Calculated properties

formula; symmetry; theory; permittivity at 633 nm (ε1); permittivity at 633 nm (ε2)
Ta2Rh5Pt; Pbam; r2SCAN; 27; 36
Ca2PtAg; P21/m; r2SCAN; -3.6; 16
Ca3Ga9Al2; Immm; r2SCAN; -2.6; 32
Sr2Pd6GaSn; C2/m; r2SCAN; 1.7; 17
Ca3PdSn3Bi2; P-62m; r2SCAN+rVV10; 0.17; 16
MgZr2Al2; P4/mbm; r2SCAN; -2.2; 18
BaHfZn4; P6/mmm; r2SCAN; 3.0; 18
Ta2NiRu; I4/mmm; r2SCAN; 0.67; 30
MnNbS4; C2/m; r2SCAN+rVV10; 7.7; 13
Li3Mg3In2; R3m; r2SCAN; 25; 39
Y3CBi; Pm-3m; r2SCAN; -0.80; 6.8
Hf3NiAl3Ge2; P-62m; r2SCAN; 5.7; 24
PdCuAg2; Pmma; r2SCAN; -9.3; 14
Y2Ir3CuGe4; P-4m2; r2SCAN; -6.1; 11
Ta5W4Cu; P4/mmm; r2SCAN; -1.9; 20
MoNi2Au; P4/mmm; r2SCAN; -2.3; 29
ZrAlGe; Cmcm; r2SCAN; 7.6; 23
NaCl-type holmium monotelluride; -; r2SCAN+rVV10; -2.8; 3.5
Zn7Al3; C2/m; r2SCAN; -25; 7.6
In2CrCl4; I4/mmm; r2SCAN+U+rVV10; 4.4; 0.51
SrNiCuSi; P-6m2; r2SCAN; -3.7; 8.7
YScCu2Sn2; P3m1; r2SCAN; 3.1; 30
Zr6C2NSe3; C2/m; r2SCAN; 2.9; 8.6
NbIn2; P4/mmm; r2SCAN; 8.7; 18